Calculated properties

At the CCSD(T)//ωB97X-D3(BJ) level, the electron-attachment-induced fragmentation of vapor-phase MoO$_{2}$Cl into MoOCl⁻ and neutral O (remark: not checked against measurements; some of this molecule's thresholds have a large triples correction; a ground state's spin is unsure) shows a thermochemical threshold E$_{th}$(0 K) of 4.82 eV. At the ωB97M-V//ωB97X-D3(BJ) level, the gas-phase dissociative ionization e⁻ + MoCl3(NCMe) → MoCl2(NCMe)⁺ (rearranged) + Cl + 2 e⁻ (NCMe: acetonitrile) (remark: not checked against measurements) shows a thermochemical threshold E$_{th}$(0 K) of 10.51 eV. According to r2SCAN-D4//ωB97X-D3(BJ), the gas-phase electron-impact dissociative ionization ZrF$_{4}$(OH$_{2}$) + e⁻ → F⁺ + ZrF$_{3}$(OH$_{2}$) + 2e⁻ (remark: not checked against measurements) has a thermochemical threshold E$_{th}$(0 K) of 24.24 eV. According to r2SCAN-D4//ωB97X-D3(BJ), the reaction Sn(OAc)(g) + e⁻ → Sn⁺(g) + OAc(g) + 2e⁻ (remark: not checked against measurements) has a thermochemical threshold E$_{th}$(0 K) of 11.09 eV.